A Be-for-Zr substitution in ordered Hf0.5Zr0.5O2 (space group Cmmm, #65) was studied in r²SCAN with HSE06 band edges + a polaron self-interaction correction (remark: the host's gap may be too narrow; the carriers probably lie mostly on the host's atoms), where its transition level above valence band (+2/-1) equals 1.08 eV, its transition level below conduction band (+2/-1) equals 4.22 eV, its transition level above valence band (-1/-2) equals 1.12 eV and its transition level below conduction band (-1/-2) equals 4.17 eV.
Within r²SCAN+rVV10 with HSE06 band edges, an interstitial W atom in cristobalite-like germanium diselenide (space group I-42d, #122) (remark: a lower state may be missing; spin-orbit coupling matters here, and is left out; less sure for a partly filled d or f shell; an unsure finite-size correction) is found to have a transition level above valence band (+3/+2) of 0.37 eV and a transition level below conduction band (+3/+2) of 2.01 eV.
A Bi-for-Zr substitution in monoclinic zirconia (space group P21/c, #14) (net spin 1 μB at charge 0 and 0 μB at charge -1) was studied in r2SCAN (remark: one charge is never the lowest (negative U); this method missed its lab check), where its transition level above valence band (0/-1) equals 1.27 eV and its transition level below conduction band (0/-1) equals 2.89 eV.
The N-Hf pair (N_O–Hf_In) in bixbyite indium oxide (space group Ia-3, #206) (in its lowest form at each charge) was studied in HSE06 (remark: the pair may not be bound; not checked against measurements), where its transition level above valence band (+1/0) equals 1.46 eV, its pressure coefficient of the transition level's height above the valence band (+1/0) equals -6 meV/GPa and its pressure coefficient of the transition level's depth below the conduction band (+1/0) equals 43 meV/GPa.
Within r²SCAN+rVV10 with HSE06 band edges, Ga on Mo's site in 2H-MoTe2 (space group P63/mmc) (remark: a charge may not be stable; this method missed its lab check) is found to have a transition level above valence band (0/-1) of 0.64 eV, a transition level below conduction band (0/-1) of 0.55 eV, a transition level above valence band (-1/-2) of 0.97 eV and a transition level below conduction band (-1/-2) of 0.22 eV.
Within HSE06, C on O's site next to interstitial Li in alpha-quartz SiO2 (space group P3221) (net spin 1 μB at charge +2 and 2 μB at charge +1, in a metastable form at charge +1) (remark: one charge is never the lowest (negative U); the pair isn't bound at some charges) is found to have a transition level above valence band (+2/+1) of 3.83 eV and a transition level below conduction band (+2/+1) of 3.99 eV.
The C-P pair (C_i–P_C) in 4H-silicon carbide (space group P63mc, #186) (on the quasi-cubic site of C, net spin 0 μB at charge +3 and 1 μB at charge +2, in a metastable form at charge +3) was studied in HISS (remark: it has rearranged away from the named sites; the pair isn't bound at some charges; this method missed its lab check), where its transition level above valence band (+3/+2) equals 0.60 eV and its transition level below conduction band (+3/+2) equals 3.08 eV.
Within r²SCAN with HSE06 band edges + a hydrogenic model with r²SCAN's band mass, an interstitial Ag atom in ordered Mg0.25Zn0.75Se (space group P-43m, #215) (an ordered alloy) (remark: a lower state may be missing; less sure for a partly filled d or f shell; the host's gap may be too narrow) is found to have a transition level above valence band (+1/0) of 2.61 eV and a transition level below conduction band (+1/0) of 0.03 eV.
A Pt-for-Ga substitution in zinc blende gallium phosphide (space group F-43m, #216) (net spin 0 μB at charge -1 and 1 μB at charge -2) was studied in DD-r²SCAN (remark: the spin is unsure), where its transition level above valence band (-1/-2) equals 1.48 eV and its transition level below conduction band (-1/-2) equals 0.87 eV.
A Na-for-Al substitution in ordered In0.5Al0.5P (space group P-4m2, #115) was studied in HSE06 (remark: a charge may not be stable), where its transition level above valence band (+4/+2) equals 0.04 eV, its transition level below conduction band (+4/+2) equals 2.23 eV, its transition level above valence band (+2/0) equals 0.16 eV and its transition level below conduction band (+2/0) equals 2.10 eV.
A Cl-for-S substitution in ordered GeSe0.25S0.75 (space group P-1, #2) (an ordered alloy, on the 2i site with 3 Ge neighbours at a mean 2.44 Å) was studied in DD-RSH-CAM (remark: this method missed its lab check), where its transition level above valence band (+1/-1) equals 1.33 eV and its transition level below conduction band (+1/-1) equals 0.24 eV.
Within DD-r²SCAN, the O-Zn pair (O_i–Zn_Si) in diamond cubic silicon (net spin 1 μB at charge -1 and 0 μB at charge -2) (remark: the pair isn't bound at some charges) is found to have a transition level above valence band (-1/-2) of 0.94 eV and a transition level below conduction band (-1/-2) of 0.20 eV.
An Ir-for-Al substitution in Al7BN8 (space group Cm, #8) (an ordered alloy, on the 4b site with 4 N neighbours at a mean 1.90 Å) was studied in HSE06 (remark: spin-orbit coupling matters here, and is left out; less sure for a partly filled d or f shell; the host's gap may be too narrow), where its transition level above valence band (-1/-2) equals 3.34 eV, its transition level below conduction band (-1/-2) equals 1.71 eV, its transition level above valence band (-2/-3) equals 4.09 eV, its transition level below conduction band (-2/-3) equals 0.95 eV, its transition level above valence band (-3/-4) equals 4.41 eV and its transition level below conduction band (-3/-4) equals 0.63 eV.
An interstitial K atom in Aurivillius-phase strontium bismuth tantalate (space group Cmc21, #36) was studied in HSE06 + a hydrogenic model with r²SCAN's band mass (remark: a lower state may be missing; the host's gap is unsure; this method missed its lab check), where its transition level above valence band (+1/0) equals 3.76 eV and its transition level below conduction band (+1/0) equals 0.00 eV.
Within HSE06, an Er-for-Ta substitution in ferroelectric lithium tantalate (remark: a charge may not be stable; the host's gap is unsure; 4f levels left out) is found to have a transition level above valence band (+4/+3) of 0.23 eV and a transition level below conduction band (+4/+3) of 5.20 eV.
A Si-for-Al substitution in theta-alumina (space group C2/m, #12) (on the Al site with 4 O neighbours at a mean 1.77 Å, net spin 1 μB at charge 0 and 0 μB at charge -1) was studied in HISS (remark: one charge is never the lowest (negative U); this method missed its lab check), where its transition level above valence band (0/-1) equals 7.00 eV and its transition level below conduction band (0/-1) equals 0.83 eV.
Within HISS, an Os-for-In substitution in zinc blende indium phosphide (space group F-43m, #216) (net spin 0 μB at charge +1 and 1 μB at charge 0) (remark: this method missed its lab check) is found to have a transition level above valence band (+1/0) of 1.11 eV and a transition level below conduction band (+1/0) of 0.62 eV.
Within DD-RSH-CAM, a Na-for-Ga substitution in luzonite Ga0.75Al0.25As (space group P-43m, #215) (an ordered alloy) is found to have a transition level above valence band (0/-1) of 0.40 eV, a transition level below conduction band (0/-1) of 1.49 eV, a transition level above valence band (-1/-2) of 0.72 eV and a transition level below conduction band (-1/-2) of 1.17 eV.
A Si-for-Te substitution in Bi3SbTe6 (space group R-3m, #166) (an ordered alloy, on the 6c site with 3 Bi neighbours at a mean 3.07 Å) was studied in HSE06 (remark: a charge may not be stable; spin-orbit coupling matters here, and is left out; this method missed its lab check), where its transition level above valence band (+4/0) equals 0.21 eV and its transition level below conduction band (+4/0) equals 0.51 eV.
Within r2SCAN, N on O's site in hexagonal La2O3 (space group P-3m1) (net spin 0 μB at charge +1 and 1 μB at charge 0, in a metastable form at charge 0) (remark: one charge is never the lowest (negative U); this method missed its lab check) is found to have a transition level above valence band (+1/0) of 3.58 eV and a transition level below conduction band (+1/0) of 0.64 eV.
O interstitial defect in amorphous InGaZnO4, cooling rate = 270 K/ps (at a site where it rests at charge 0 as a peroxide ion, with O bonded to Zn at 2.01 Å, Zn at 2.05 Å, In at 2.34 Å, and O bonded to Zn at 2.06 Å, Ga at 2.14 Å) was studied in HSE06 (relaxed in HSE06) (remark: a learned potential made the glass; not checked against measurements, and a related check on crystals missed; one site in one model; includes a lasting rearrangement of the glass), where its transition level above valence band (0/-2) equals 1.43 eV.
Within DD-r²SCAN, Pt on a lattice site in cubic diamond (carbon) (net spin 3 μB at charge -1 and 2 μB at charge -2) is found to have a transition level above valence band (-1/-2) of 5.45 eV and a transition level below conduction band (-1/-2) of 0.13 eV.
Within G₀W₀@r²SCAN + r²SCAN relaxation energies, an Er-for-C substitution in silicon carbodiimide nitride (space group Aea2, #41) (remark: the host's gap may be too narrow; the carriers may be the host's own; not converged with the cell's size; not checked against measurements; 4f levels left out) is found to have a transition level above valence band (0/-1) of 3.28 eV.
Within r²SCAN+rVV10 + spin-orbit coupling, Cr on Mo's site beside an adatom of H in free-standing monolayer 2H-MoSe2 (remark: the same atoms are lower as another defect; such values missed their lab check) is found to have a transition level above valence band (+1/0) of -0.07 eV, a transition level below conduction band (+1/0) of 1.53 eV, a transition level relative to the vacuum level (+1/0) of -5.55 eV, a transition level above valence band (0/-1) of 1.25 eV, a transition level below conduction band (0/-1) of 0.21 eV and a transition level relative to the vacuum level (0/-1) of -4.23 eV.
an adatom of Cr on free-standing monolayer 1T-HfS2 was studied in r²SCAN+rVV10 + spin-orbit coupling (remark: such values missed their lab check), where its transition level above valence band (0/-1) equals 1.65 eV, its transition level below conduction band (0/-1) equals -0.08 eV and its transition level relative to the vacuum level (0/-1) equals -4.99 eV.
Within dielectric-dependent range-separated hybrid r²SCAN, monolayer puckered SnS (free-standing) containing Se_S (remark: the defect holds the carrier little better than the perfect sheet does; an unsure charge correction; such values missed their lab check) is found to have a transition level above valence band (0/-2) of 2.88 eV, a transition level below conduction band (0/-2) of 0.20 eV, a transition level relative to the vacuum level (0/-2) of -2.79 eV, a transition level above valence band (+2/0) of 0.30 eV, a transition level below conduction band (+2/0) of 2.78 eV and a transition level relative to the vacuum level (+2/0) of -5.37 eV.
Within HSE06, a germanium divacancy (v_Ge–v_Ge) in zinc blende Si0.5Ge0.5 (space group F-43m, #216) (an ordered alloy, net spin 0 μB at charge 0 and 1 μB at charge -1) (remark: the same atoms are lower as another defect; the spin is unsure; may be a broken-symmetry spin state) is found to have a transition level above valence band (0/-1) of 0.37 eV and a transition level below conduction band (0/-1) of 0.72 eV.
Within HISS, the C-C pair (C_Si–C_Si) in β-silicon nitride (net spin 1 μB at charge -1 and 0 μB at charge -2, in a metastable form at charge -2) (remark: one charge is never the lowest (negative U); this method missed its lab check) is found to have a transition level above valence band (-1/-2) of 5.26 eV and a transition level below conduction band (-1/-2) of 1.36 eV.
1T-PtS2 (monolayer, free-standing), defect: Pt adatom was studied in HSE06 (remark: at one charge the adatom has sunk in, nearly as a split interstitial; the defect holds the carrier little better than the perfect sheet does; the carrier is lower when delocalised; such values missed their lab check), where its transition level above valence band (-1/-2) equals 3.26 eV, its transition level below conduction band (-1/-2) equals -0.57 eV and its transition level relative to the vacuum level (-1/-2) equals -3.76 eV.
Interstitial Ti in Mg3CdTe4 (space group P-43m) (an ordered alloy) was studied in HSE06 (remark: a lower state may be missing; spin-orbit coupling matters here, and is left out; less sure for a partly filled d or f shell; a charge may not be stable; the host's gap may be too narrow; this method missed its lab check), where its transition level above valence band (+3/+2) equals 0.04 eV and its transition level below conduction band (+3/+2) equals 2.71 eV.
Ga on Ge's site next to S on Ge's site in diamond-cubic Ge (space group Fd-3m) (net spin 1 μB at charge 0 and 0 μB at charge -1) was studied in DD-r²SCAN (remark: it has rearranged away from the named sites), where its transition level above valence band (0/-1) equals 0.63 eV and its transition level below conduction band (0/-1) equals 0.07 eV.
An interstitial Ta atom in boron nitride (space group F-43m, #216) was studied in HSE06 (remark: a lower state may be missing; not converged with the cell's size; spin-orbit coupling matters here, and is left out; less sure for a partly filled d or f shell; the host's gap may be too narrow; the guest may have taken a host atom's site; this method missed its lab check), where its transition level above valence band (+1/0) equals 3.57 eV, its transition level below conduction band (+1/0) equals 2.22 eV, its transition level above valence band (0/-1) equals 5.40 eV and its transition level below conduction band (0/-1) equals 0.39 eV.